DFT results

Crystal & System & Functional & Result \\
\hline
In_3/4H-SiC(0001) with each topmost Si atom capped by one H & lowest-energy 3D or upright configuration & r2SCAN+rVV10 & shortest In-In distance in the cluster 2.90 Å; d_min to surface H 2.80 Å; qB(cluster) 0.08 e; net spin magnetisation of the cluster by Hirshfeld partitioning 2.8 Bohr magnetons; adhesion energy relative to the free cluster frozen in its supported geometry (positive = bound) 0.38 eV \\
a 5-atom In cluster on bare Si(100), with buckled dimers (p(2×2)) & lowest heaped or upright form & r2SCAN+rVV10 & shortest In-In distance in the cluster 2.80 Å; d_min to surface Si 2.64 Å; net spin magnetisation of the cluster by Hirshfeld partitioning 0.3 Bohr magnetons; adhesion energy relative to the free cluster frozen in its supported geometry (positive = bound) 10.22 eV \\